Simulation summary

a collision-limit estimate on PBE0-D3(BJ) run on gas-phase reaction Bi(CF3)Cl2 → BiCl2 + CF3 (remark: not checked against measurements) finished: log10 of the upper limit to the high-pressure-limit rate constant (s⁻¹) at 200 °C = -0.4, log10 of the upper limit to the high-pressure-limit rate constant (s⁻¹) at 300 °C = 3.0, log10 of the upper limit to the high-pressure-limit rate constant (s⁻¹) at 400 °C = 5.3
r²SCAN + transition-state theory with a kT/h prefactor run on a Si dangling bond (backed by three Si) near the interface of Si2N2O on Si(001), 1.0 Å into the Si from interface 2, total charge 0, reaction: Si• + HF → Si-F + H (remark: one path at one site in one model; a route with other bond changes is lower; the released atom ends up bonded, not free; not checked against measurements) finished: decadic logarithm of the forward rate constant in 1/s, corrected for zero-point energy, at 125 °C = 2.0, decadic logarithm of the forward rate constant in 1/s, corrected for zero-point energy, at 400 °C = 6.7, base-10 logarithm of the reverse rate constant (s⁻¹) including zero-point energy at 125 °C = -6.2, base-10 logarithm of the reverse rate constant (s⁻¹) including zero-point energy at 400 °C = 1.8
TASK on r²SCAN geometries run on P-doped Ge (Fd-3m, 8.1×10²⁰ cm⁻³, 1.85 at.% substitutional P), neutral dopants arranged periodically, fixed undoped r2SCAN cell, without spin-orbit interaction, Ec evaluated at L (remark: not checked against measurements) finished: host-core-aligned shift of the valence band maximum (VBM) with doping = -0.076 eV, Bloch spectral weight of the VB edge = 98 %, VBM weight on P = 1.3 %, change in CBM energy due to doping, with the host atom cores as reference = -0.157 eV, conduction-band-edge spectral weight after doping = 88 %, atom-projected weight of P at the conduction band edge EC = 6.5 %
LAK on r²SCAN geometries run on amorphous In-Zn-O with In:Zn = 1:1, Zn atom (bonded to 4 O; 3.73 Å from the defect) at an O vacancy holding one H (charge +1; as H on metal; the missing O was bonded to 2 In and 1 Zn; nearest metals Zn at 1.9 Å, In at 1.9 Å, In at 2.1 Å, Zn at 3.4 Å and Zn at 3.5 Å) (remark: such values missed their lab check; a learned potential made the glass) finished: ⁶⁷Zn quadrupole coupling C_Q (eQV_zz/h) = -18.5 MHz
PBE0-D3(BJ)//ωB97X-D3(BJ) run on vapor-phase ligand metathesis of RhCl3 with Al(C2H5)3 giving Rh(C2H5)Cl2 and Al(C2H5)2Cl (remark: not checked against measurements; a ground state's spin is unsure) finished: TS enthalpy at 298 K relative to separated reactants (singlet pathway, step 2 of 2) = -245.1 kJ mol⁻¹
binary-encounter-Bethe (BEB) theory on Hartree-Fock orbitals with an ωB97M-V threshold run on gaseous Ir(MeCp)(CO)2, name: dicarbonyl(methylcyclopentadienyl)iridium (remark: not checked against measurements; Hartree-Fock's electronic state may differ from DFT's) finished: total electron-impact ionization cross section at the peak = 23.1 Å², electron energy at the peak of the ionisation cross section = 81 eV
transition-state theory on ωB97M-V//PBE0-D3(BJ) run on gas-phase reaction FeCp2 + NH3 → FeCp(NH2) + CpH (remark: not checked against measurements; unsure, as CCSD(T) disagrees; spin-contaminated; the products need a change of spin; the barrier from the reactants' complex may be much higher) finished: log10 of the effective first-order rate constant in s⁻¹ for 100 Pa of coreactant at 200 °C = -21.8, log10 of the effective first-order rate constant in s⁻¹ for 100 Pa of coreactant at 300 °C = -17.3, log10 of the effective first-order rate constant in s⁻¹ for 100 Pa of coreactant at 400 °C = -14.0
DFT-LDA run on perovskite SrHfO3 with 1 N for O and 1 F for O in 8 formula units, lowest arrangement found, stress-free, space group P1, pseudocubic axes a ≤ b ≤ c (remark: not checked against measurements) finished: a = 4.025 angstrom, unit-cell dimension b = 4.033 angstrom, cell parameter along the c axis = 4.073 angstrom, V_cell/Z = 66.12 Å^3, average M–X–M angle between connected octahedra = 155.3 deg, maximum deviation of the cell angles from 90° = 0.5 deg